{"formula": "beta-silicon nitride", "case": "(C_Si–Ge_Si) defect complex, charge 0, Cs symmetry, local vibrational mode: the highest of 4, mostly of atoms other than the defect's C, in a phonon gap", "xc": "r2SCAN", "remark": "its lab check passed, but had no case like this", "ω_harm [cm⁻¹]": 813, "harmonic frequency with ¹³C substituted for ¹²C at the defect C atom [cm⁻¹]": 812, "mode wavenumber in the harmonic approximation (one N 1.56 Å from the defect's C labelled as ¹⁵N rather than ¹⁴N) [cm⁻¹]": 805}
{"formula": "amorphous HfO₂ surface model (OH coverage = 6.7 nm⁻²)", "case": "band of the bend of OH bonded to two Hf (the 4th highest in wavenumber of 5 such; 2 modes per cell), cell covering 1.2 square nanometres", "xc": "PBEsol", "remark": "such values missed their lab check in r2SCAN+rVV10; one small patch, and a learned potential made the glass", "intensity-weighted band center in the harmonic approximation [cm⁻¹]": 716}
{"formula": "OH-terminated α-cristobalite SiO₂(101) with 4.9 single Si-OH groups per nm²", "case": "band of the Hf-O stretch of OH bonded to Hf (mixed with the motion of the slab's own bonds; the highest in wavenumber of 3 such; one mode per cell) at the reacting site before the step Hf-O-H* + ZrCl4 → Hf-O-ZrCl3* + HCl (earlier: HfCl4 binds at O-H and loses Cl as HCl, then H2O replaces the grafted group's Cl with OH, releasing HCl (three times)), cell covering 1.6 square nanometres", "xc": "r2SCAN+rVV10", "remark": "such values missed their lab check in r2SCAN+rVV10; less sure, as it couples to atoms that were held", "harmonic vibrational wavenumber ν̃ [cm⁻¹]": 701, "harmonic band position after H → D exchange [cm⁻¹]": 682}
{"formula": "H-terminated Si(100)-(2×1) (one H per dimer atom)", "case": "band of the bend of CH bonded to two C and Ru (mixed with the C-C stretch of CH bonded to two C and Ru; skeletal bend at CH bonded to two C and Ru; the highest in wavenumber of 6 such; 2 modes per cell) at the reacting site after the step Si-H* + RuCp2 → Si-Ru(C5H5)* + CpH, cell covering 1.2 square nanometres", "xc": "PBEsol", "remark": "the product may have lower forms", "intensity-weighted band center in the harmonic approximation [cm⁻¹]": 1388}
{"formula": "OH-terminated α-Al₂O₃(0001) with 15.3 bridging OH nm⁻²", "case": "band of the antisymmetric Mo-F stretch of F bonded to Mo (mixed with the bend of OH bonded to two Al; the lower in wavenumber of 2 such; one mode per cell) at the reacting site after the step O-H* + MoF6 → O-MoF5* + HF, cell covering 1.4 square nanometres", "xc": "PBEsol", "remark": "such values missed their lab check in r2SCAN+rVV10; the product may have lower forms; less sure, as it couples to atoms that were held", "harmonic vibrational wavenumber ν̃ [cm⁻¹]": 537}
{"formula": "4H-SiC", "sg": "P63mc", "case": "Mg on Si's site next to interstitial C, 4H polytype, charge -2, Cs symmetry, local vibrational mode: the highest of 3, mainly a stretch of C-C", "xc": "PBEsol at r2SCAN's lattice", "ω_harm [cm⁻¹]": 1575}
{"formula": "monoclinic ZrO2", "sg": "P21/c", "case": "C on O's site next to C on O's site, charge -2, at a 4-fold site of O and a 3-fold site of O, C1 symmetry, local vibrational mode: the only one, mainly a stretch of C-C", "xc": "HSE06 at r2SCAN's lattice", "remark": "its lab check passed, but had no case like this", "ω_harm [cm⁻¹]": 1018}
{"formula": "cubic scandia", "case": "(N_O–Va_Sc) defect complex, charge +2, C1 symmetry, local vibrational mode: the 3rd highest of 3", "xc": "PBEsol at r2SCAN's lattice", "remark": "its lab check passed, but had no case like this", "ω_harm [cm⁻¹]": 795}
{"formula": "gaseous SeOF⁺", "case": "singlet, cation of: fluorooxoselenium", "xc": "ωB97X-D3(BJ)", "harmonic vibrational wavenumber (mode 1 of 3, in increasing order) [cm⁻¹]": 347, "harmonic vibrational wavenumber (mode 2 of 3, in increasing order) [cm⁻¹]": 807, "harmonic vibrational wavenumber (mode 3 of 3, in increasing order) [cm⁻¹]": 1174}
{"formula": "H-terminated Ge(110) (apart from the reaction site)", "case": "band of the bend of GeH bonded to three Ge (4 modes per cell) at the reacting site after the step SiH3CH3(g) → SiH2CH3* + H* (at two bonded surface atoms (bare Ge and bare Ge)), cell covering 1.4 square nanometres", "xc": "PBEsol", "remark": "the product may have lower forms", "intensity-weighted band center in the harmonic approximation [cm⁻¹]": 545}
{"formula": "wurtzite ZnO", "sg": "P63mc", "case": "Na on Zn's site next to interstitial H, charge 0, Cs symmetry, local vibrational mode: the 2nd highest of 4, a bend or wag of H across its bond to O", "xc": "PBEsol at r2SCAN's lattice", "ω_harm [cm⁻¹]": 854}